{"compound": "Ga₂CoFe", "space_group": "No. 26", "method": "PBE", "mass per unit volume [g/cm³]": 8.115, "average nearest-neighbour interatomic distance [angstrom]": 2.506, "lattice parameter a [angstrom]": 4.119, "b [angstrom]": 5.096, "avg. NN distance at the Ga site (2 neighbors) [angstrom]": 2.522}
{"compound": "LaGe₂TaO₆", "space_group": "No. 123", "method": "PBEsol", "mass per unit volume [g/cm³]": 6.099, "average nearest-neighbour interatomic distance [angstrom]": 2.212, "lattice parameter a [angstrom]": 4.235, "lattice constant c [angstrom]": 8.519, "avg. NN distance at the La site (6 neighbors) [angstrom]": 2.194}
{"compound": "WReSe4", "space_group": "P-6m2", "method": "PBE+D3(BJ)", "mass per unit volume [g/cm³]": 9.677, "average nearest-neighbour interatomic distance [angstrom]": 2.530, "lattice parameter a [angstrom]": 3.275, "lattice constant c [angstrom]": 12.67, "avg. NN distance at the W site (6 neighbors) [angstrom]": 2.537}
{"compound": "fluorite-type ruthenium dioxide", "system": "at a pressure of 3 GPa", "experiment": "RuO2 (tetragonal, P42/mnm) at ambient pressure: density 6.97 g/cm³ (relative density)", "method": "PBEsol", "mass per unit volume [g/cm³]": 8.200, "average nearest-neighbour interatomic distance [angstrom]": 2.061, "closest interatomic contact involving ruthenium [angstrom]": 2.061}
{"compound": "MgZnO2", "space_group": "P3m1", "system": "P3m1 order with 12% unlike pairs", "method": "PBE", "mass per unit volume [g/cm³]": 4.119, "average nearest-neighbour interatomic distance [angstrom]": 1.995, "lattice parameter a [angstrom]": 3.298, "lattice constant c [angstrom]": 20.83}
{"compound": "MoLa₂MgO₆", "space_group": "No. 148", "method": "PBE", "mass per unit volume [g/cm³]": 6.413, "average nearest-neighbour interatomic distance [angstrom]": 2.108, "lattice parameter a [angstrom]": 5.715, "lattice constant c [angstrom]": 13.57, "avg. NN distance at the Mo site (6 neighbors) [angstrom]": 2.029}
{"compound": "MoCuP₂S₆", "space_group": "No. 5", "method": "rev-vdW-DF2", "mass per unit volume [g/cm³]": 3.537, "average nearest-neighbour interatomic distance [angstrom]": 2.131, "lattice parameter a [angstrom]": 5.905, "b [angstrom]": 10.38, "lattice constant c [angstrom]": 6.621, "∠(a, c) of the conventional cell [deg]": 106.8}
{"compound": "Sn₂SrBaS₆", "space_group": "No. 44", "method": "r²SCAN", "mass per unit volume [g/cm³]": 4.362, "average nearest-neighbour interatomic distance [angstrom]": 2.653, "lattice parameter a [angstrom]": 7.009, "b [angstrom]": 9.916, "lattice constant c [angstrom]": 7.172, "avg. NN distance at the S site (2 neighbors) [angstrom]": 2.566}
{"compound": "Al₄Sb₃As", "space_group": "No. 156", "method": "PBE", "mass per unit volume [g/cm³]": 3.988, "average nearest-neighbour interatomic distance [angstrom]": 2.615, "lattice parameter a [angstrom]": 4.309, "lattice constant c [angstrom]": 14.19, "avg. NN distance at the Al site (4 neighbors) [angstrom]": 2.647}
{"compound": "double perovskite OsCdBa₂O₆", "experiment": "a = 8.363 Å (double perovskite)", "method": "PBE", "mass per unit volume [g/cm³]": 7.483, "average nearest-neighbour interatomic distance [angstrom]": 2.180, "lattice parameter a [angstrom]": 8.423, "avg. NN distance at the Cd site (6 neighbors) [angstrom]": 2.275}
{"compound": "GaInO₃", "space_group": "No. 8", "method": "PBEsol", "mass per unit volume [g/cm³]": 5.176, "average nearest-neighbour interatomic distance [angstrom]": 1.876, "lattice parameter a [angstrom]": 5.444, "b [angstrom]": 10.55, "lattice constant c [angstrom]": 5.209, "∠(a, c) of the conventional cell [deg]": 94.48}
{"compound": "TiO₂ (titanium dioxide)", "space_group": "No. 180", "experiment": "TiO2 (phase not stated): density 4.26 g/cm³", "method": "PBEsol", "mass per unit volume [g/cm³]": 2.243, "average nearest-neighbour interatomic distance [angstrom]": 1.808, "lattice parameter a [angstrom]": 5.713, "lattice constant c [angstrom]": 6.274, "avg. NN distance at the Ti site (4 neighbors) [angstrom]": 1.808}
{"compound": "SbVF8", "space_group": "C2/m", "method": "PBE+D3(BJ)", "mass per unit volume [g/cm³]": 3.954, "average nearest-neighbour interatomic distance [angstrom]": 1.910, "lattice parameter a [angstrom]": 9.144, "b [angstrom]": 4.074, "lattice constant c [angstrom]": 8.114, "∠(a, c) of the conventional cell [deg]": 115.5}
{"compound": "Ru3O4", "space_group": "Fd-3m", "method": "PBE", "remark": "doubtful", "mass per unit volume [g/cm³]": 7.514, "average nearest-neighbour interatomic distance [angstrom]": 2.043, "lattice parameter a [angstrom]": 8.659, "average distance from the Ru site to its first coordination shell [angstrom]": 2.067}
{"compound": "Zn₃MgHg₂Se₆", "space_group": "No. 9", "method": "PBEsol", "mass per unit volume [g/cm³]": 6.062, "average nearest-neighbour interatomic distance [angstrom]": 2.487, "lattice parameter a [angstrom]": 13.73, "b [angstrom]": 12.39, "lattice constant c [angstrom]": 7.161, "∠(a, c) of the conventional cell [deg]": 99.99}
{"compound": "CuLaSbCl", "space_group": "No. 160", "method": "PBE", "mass per unit volume [g/cm³]": 3.930, "average nearest-neighbour interatomic distance [angstrom]": 2.479, "lattice parameter a [angstrom]": 4.792, "lattice constant c [angstrom]": 22.93, "average distance from the Sb site to its first coordination shell [angstrom]": 2.416}
{"compound": "TaGe", "space_group": "No. 216", "method": "LDA", "mass per unit volume [g/cm³]": 8.958, "average nearest-neighbour interatomic distance [angstrom]": 2.481, "lattice parameter a [angstrom]": 5.729, "avg. NN distance at the Ta site (4 neighbors) [angstrom]": 2.481}
{"compound": "FeRuCTe", "space_group": "No. 31", "method": "PBEsol", "remark": "not the ground state", "mass per unit volume [g/cm³]": 8.396, "average nearest-neighbour interatomic distance [angstrom]": 2.037, "lattice parameter a [angstrom]": 3.225, "b [angstrom]": 6.381, "lattice constant c [angstrom]": 5.700, "avg. NN distance at the Te site (6 neighbors) [angstrom]": 2.809}
{"compound": "cubic FeKRb₂F₆", "experiment": "a = 8.867 Å (cubic elpasolite)", "method": "PBE", "mass per unit volume [g/cm³]": 3.422, "average nearest-neighbour interatomic distance [angstrom]": 2.273, "lattice parameter a [angstrom]": 9.034, "avg. NN distance at the Fe site (6 neighbors) [angstrom]": 1.967}
{"compound": "HfGeN₂", "space_group": "No. 123", "method": "PBEsol", "mass per unit volume [g/cm³]": 10.04, "average nearest-neighbour interatomic distance [angstrom]": 2.250, "lattice parameter a [angstrom]": 3.182, "lattice constant c [angstrom]": 4.557, "avg. NN distance at the Ge site (6 neighbors) [angstrom]": 2.260}
{"compound": "cubic perovskite rubidium zinc fluoride", "space_group": "No. 221", "system": "(110) in-plane biaxial strain of -1%", "method": "PBEsol", "mass per unit volume [g/cm³]": 5.052, "average nearest-neighbour interatomic distance [angstrom]": 2.207, "shortest F–neighbor distance in the first coordination shell [angstrom]": 2.032, "distance from fluorine to the furthest atom in its first coordination sphere [angstrom]": 2.050, "out-of-plane strain ε⊥ for the (110) orientation [%]": 0.827}
{"compound": "ReMo", "space_group": "No. 221", "method": "PBE", "mass per unit volume [g/cm³]": 15.24, "average nearest-neighbour interatomic distance [angstrom]": 2.713, "lattice parameter a [angstrom]": 3.133, "closest interatomic contact involving molybdenum [angstrom]": 2.713}
{"compound": "SnC", "space_group": "P3m1", "method": "PBE", "mass per unit volume [g/cm³]": 6.603, "average nearest-neighbour interatomic distance [angstrom]": 2.201, "lattice parameter a [angstrom]": 3.595, "lattice constant c [angstrom]": 29.38, "avg. NN distance at the Sn site (4 neighbors) [angstrom]": 2.202}
{"compound": "InGaAl2Sb4", "space_group": "Cm", "method": "r²SCAN", "mass per unit volume [g/cm³]": 4.904, "average nearest-neighbour interatomic distance [angstrom]": 2.684, "lattice parameter a [angstrom]": 14.69, "b [angstrom]": 4.429, "lattice constant c [angstrom]": 7.669, "∠(a, c) of the conventional cell [deg]": 99.99}